According to DFT-LDA, the (001) facet of CoCu$_2$ (I4/mmm) (film thickness 5.5 Å) has a work function φ of 5.07 eV. At the r²SCAN level, a neutral tungsten-site vacancy in a sheet of NbWS$_2$Se$_2$ (supercell of 36 atoms) (remark: doubtful) shows a work function φ of 5.89 eV. At the DFT-LDA level, the (10-10) surface of ZrHfC2 (R-3m) (5.7 Å film) shows a work function φ of 4.18 eV. At the GGA-PBEsol level, the (001) facet of MoAlB MAB phase (Cmcm) (film thickness 4.6 Å) shows a work function φ of 4.45 eV.